Calculated properties

We ran r2SCAN+rVV10 on Mg$_{3}$As$_{2}$ in I$\bar{4}$2d, no. 122 and found that its shear elastic modulus is 32 GPa and its Young's modulus is 80 GPa.